Q: What does rev-vdW-DF2 give for a two-dimensional crystal of GeSb₂Se₂Te₂ (space group R3m, rhombohedral) (1 monolayer) (remark: doubtful)?
A: The ionization energy is 4.59 eV.

Task: estimate the DFT (LDA) result for a neutral sulfur vacancy (V_S) (next to 2 Se) in SeS (selenium monosulfide) (space group P2, monoclinic) (simulation box of 24 atoms) (remark: doubtful).
Answer: theoretical widest gap near the Fermi level 0.205 eV and theoretical gap between filled and empty levels 0.205 eV

Q: What does DFT (PBEsol) give for fluorine on the oxygen site (F_O) (site 4 of 4) in ordered YTa₀.₅Nb₀.₅O₄ (space group C2, monoclinic) (1 out of 16)?
A: The net spin moment of the cell is 1 μB.

Q: What does DFT (r2SCAN) give for the ordered ScTa₀.₅Nb₀.₅O₄ (001) surface (space group Immm, orthorhombic) (film thickness 6.8 Å)?
A: The ionization energy is 7.34 eV.